formula, space group, theory, D(E) averaged from about 0.2 eV below to about 0.2 eV above E_F [states/eV per atom]
SrPtP2, P2/m, optB88-vdW, 0.097
Nb3VC2Si2, Pm, r2SCAN+D3(BJ), 0.481